First-principles data

Formula & Symmetry & System & Functional & Remark & Result \\
\hline
In$_{23}$C$_{40}$F$_{37}$ & P1, #1 & - & r2SCAN+rVV10 & - & net magnetic moment μ 0.0 μ_B/atom \\
LiMgTiSbO6 & R3 & - & r2SCAN+U & - & calculated minimum direct band gap 3.88 eV \\
TiNiGe & P6$_{3}$mc, #186 & - & r2SCAN & - & E$_{f}$ -0.7 eV atom⁻¹ \\
MnNi2Bi & P21/m & - & r2SCAN+rVV10 & the magnetic order is undecided & highest magnetic moment on any atom 3.64 μ_B; μ_0M_s 0.84 T; spin polarization ratio at the Fermi energy (absolute value) 7 %; magnetic energy difference ΔE = E$_{other}$ − E$_{FM}$ (lowest-energy other order) 0.0 meV per magnetic atom \\
Tl5Te2Cl & I4/mcm & - & r2SCAN+rVV10 & - & mean atomic volume 32 Å³/atom \\
Ag5TiS4 & P-1 & - & r2SCAN+rVV10 & the magnetic order is undecided & highest magnetic moment on any atom 0.48 μ_B; μ_0M_s 0.04 T; spin polarization ratio at the Fermi energy (absolute value) 57 %; magnetic energy difference ΔE = E$_{other}$ − E$_{FM}$ (lowest-energy other order) 2 meV per magnetic atom \\
VPdAu & Imm2, #44 & - & r2SCAN & - & highest magnetic moment on any atom 1.94 μ_B; μ_0M_s 0.00 T; spin polarization ratio at the Fermi energy (absolute value) 0.00 %; magnetic energy difference ΔE = E$_{other}$ − E$_{FM}$ (lowest-energy other order) -168 meV per magnetic atom \\
Cl$_{6}$K$_{2}$NaSb & P2$_{1}$/c & (100) face & r2SCAN & - & surface energy 0.2 J m-2 \\
HfTi3Fe2Pd3Sn4 & P42mc & - & r2SCAN & the magnetic order is undecided & net magnetic moment μ 0.2 μ_B/atom \\
Bi2Cu2O5 & Pbcn & - & r2SCAN+rVV10 & - & net magnetic moment μ 0.0 μ_B/atom \\
BiCr2O5 & P21/c & - & r2SCAN & - & net magnetic moment μ 0.0 μ_B/atom \\
GeW$_{2}$O$_{6}$ & P2$_{1}$/c, #14 & - & r2SCAN+rVV10 & - & E$_{f}$ -2.0 eV atom⁻¹ \\